Within DFT-r2SCAN, Sb2O3 in Pccn is found to have an energy separation between the two highest valence bands of 0.11 eV.
K2CaCoF6 in P2/m was studied in r2SCAN+U, where its V/N equals 15.2 Å³ per atom.
Au14GaSb in Amm2 was studied in DFT-r2SCAN, where its shortest Au–Ga distance equals 2.56 Å, its distance between nearest gold atoms equals 2.82 Å and its shortest Au–Sb distance equals 2.85 Å.
K2VTe3O12 in R-3m was studied in DFT-r2SCAN, where its distance to the convex hull equals 2 meV/atom, its cohesive energy of the solid equals 4.19 eV/atom, its density ρ equals 4.61 g/cc and its ΔH_f (incl. SOC) equals -1.550 eV/atom.
Within DFT-r2SCAN, Ba2PdIn2 in C2/m is found to have a λ_dip (reflectance) of 410 nm and a reflectivity at the dip wavelength of 42 %.
Within r2SCAN+U, Sr2FeWO6 in P-1 is found to have an average Bader volume of Sr of 15.9 Å3, an average Bader volume of Fe of 9.0 Å3, an average Bader volume of W of 8.4 Å3 and an average Bader volume of O of 12.9 Å3.
ScInIrO6 in P-31c was studied in DFT-r2SCAN, where its G equals 71.5 GPa, its elastic modulus equals 188 GPa, its Poisson's ratio equals 0.31, its density ρ equals 6.97 g/cc, its B equals 161 GPa and its universal anisotropic index equals 0.29.
Within DFT-r2SCAN, NaTl(BH4)2 in R-3m is found to have an electron effective mass m* of 0.73 m0.
BeInAlS4 in I-4 was studied in DFT-HSE06, where its calculated direct gap E_g^dir equals 3.43 eV and its calculated energy gap including spin-orbit interaction equals 3.43 eV.
Ta3CrAl2C2 in P3m1 was studied in DFT-r2SCAN, where its shortest Cr–C distance equals 2.01 Å, its shortest Ta–C distance equals 2.16 Å, its shortest Cr–Al distance equals 2.79 Å and its shortest Ta–Al distance equals 2.84 Å.
Within DFT-r2SCAN, HfCrSb4 in Cm is found to have a calculated E_g of 0.00 eV.
alpha-Eu2GeS4 was studied in r2SCAN shifted to the HSE06 gap, where its calculated offset of the absorption onset above the band gap equals 0.03 eV, its energy at which direct absorption first reaches 10 per micrometre equals 2.35 eV, its α_dir(589 nm) equals 2.4 per μm and its limiting efficiency of a 0.5-micrometre-thick solar cell based on the direct absorption spectrum equals 21.2 %.